Simulation summary

Calculations on the reaction [C6H15O3Si]* + Ru(tmm)(CO)3 → [C6H15O3Si]Ru(tmm)(CO)2* + CO (Ru(tmm)(CO)3 = tricarbonyl(trimethylenemethane)ruthenium) at a full inhibitor layer of trimethoxy(propyl)silane (bound by Si(nPr)(OMe)3 → SiC6H15O3* + ½ H2; 1.9 per nm²) on clean Ru(0001) (1.57 nm² surface unit cell) with optB88-vdW//r²SCAN+rVV10 (remark: not checked against measurements) yield an energy change of reaction from isolated reactants to adsorbed products of 0.75 eV.
Calculations on HCOOH(a) → HCOO(a) + H(a) on the Mo(110) surface with a preadsorbed chlorine density of 8.9 atoms/nm² (1.12 nm² surface supercell) with r²SCAN+rVV10//rev-vdW-DF2 (remark: not checked against measurements; the layer rearranges into a higher form than its reference, and a lower one may exist) yield a reaction energy with each species adsorbed separately of -0.59 eV.